[r2SCAN] amorphous ternary oxide containing indium and gallium in a mole ratio of 1 to 2, O atom (bonded to 2 In and 1 Ga; 2.96 Å from the defect) at interstitial H (charge -1; as a hydroxyl; nearest metals Ga at 2.4 Å, Ga at 2.4 Å, Ga at 2.5 Å, Ga at 2.7 Å and In at 2.9 Å) (remark: not checked against measurements; a learned potential made the glass; metals trap two of the electrons, and in HSE06 such forms are almost never as stable as charge +1; includes a lasting rearrangement of the glass; without the cell's charged background, about 0.2 eV higher per unit of positive charge; with the core hole its sign may differ): initial-state O 1s core-level binding energy shift relative to the O average in the defect-free film = -0.44 eV, initial-state O 1s core-level binding energy shift relative to the same atom in the defect-free structure = -0.23 eV
[r²SCAN with semicore states] amorphous In-Zn oxide (In:Zn = 1:2), O atom (bonded to 3 In and 2 Zn at 2.11 to 2.32 Å), defect-free, quenched sample 5 (remark: such values missed their lab check; a learned potential made the glass): ¹⁷O C_Q = -2.16 MHz
[r2SCAN] beta-N4Si3 (space group P63/m, #176), pair made of an aluminum-for-silicon substitution and a magnesium-for-silicon substitution (Al_Si–Mg_Si), lowest-energy configuration for each charge state (remark: not checked against measurements): lowest diagonal component of the elastic dipole tensor in its principal axes, for charge state -1 and a Fermi level at the valence band edge (positive if it swells the crystal) = 9.1 eV, intermediate principal component of the defect elastic dipole in charge state -1, Fermi energy at the valence-band maximum, positive for a defect that expands the host = 17.5 eV, largest elastic dipole eigenvalue at charge -1, Fermi energy at the valence-band maximum (positive if the lattice expands) = 26.7 eV
[LAK on r²SCAN geometries] a-In–Ga–Zn–O with cation ratio In:Ga:Zn = 5:1:6, Zn atom (bonded to 4 O at 1.93 to 2.03 Å), quenched, defect-free, sample ID 5 (remark: such values missed their lab check; a learned potential made the glass): nuclear quadrupole coupling constant C_Q of ⁶⁷Zn = 20.8 MHz
[rev-vdW-DF2//r²SCAN+rVV10] α-cristobalite SiO2(101) surface with 4.9 single silanol groups/nm², reaction O-Ta(NMe2)4* + H2O + H2O → O-Ta(NMe2)3(OH)* + HNMe2 + H2O (co-reactant's ligand exchange; following O-H* + Ta(NMe2)5 → O-Ta(NMe2)4* + HNMe2; the grafted Ta is bonded to one O of the surface), computational cell spanning 1.63 nm^2 (remark: not checked against measurements): co-adsorption energy, both molecules, before reaction (negative = bound) = -1.15 eV, ΔE_rxn (separated reactants → separated products) = -0.37 eV, overall reaction energy at the most favourable site found (isolated reactants → isolated products) = -0.61 eV, energy of reaction with all products still adsorbed, relative to the isolated reactants = -1.62 eV, desorption energy of both products into the gas phase = 1.25 eV
[r2SCAN] hexagonal La2O3 (space group P-3m1), Sn on La's site, net spin 1 μB at charge 0 and 0 μB at charge -1 (remark: one charge is never the lowest (negative U); the host also self-traps holes; such energies were too low in their lab check): classical (Franck-Condon) emission energy for radiative hole capture at charge -1 = 0.91 eV, vertical optical transition energy for hole ionization at q = 0 = 3.17 eV
[HISS] MgO (space group Fm-3m, #225), zirconium-for-magnesium substitution (Zr_Mg), total magnetization (μB): 0 for q = +2, 1 for q = +1: ΔQ (+2/+1) = 1.11 amu^½ Å, largest atomic displacement between the +2 and +1 charge states = 0.11 Å
[r²SCAN+rVV10] ZrCl4 on C(111):H (diamond, one H per topmost C), intact molecule, surface coverage 1.14 nm^-2 (remark: not checked against measurements): adsorption energy (negative if bound) = -0.41 eV